Simulation summary

crystal	space group	method	result
cubic ZrW	Fd-3m	HSE06	computed band gap 0.00 eV
rhombohedral MgCd2Hg2Se5	R3m	PBEsol	bulk modulus 51 GPa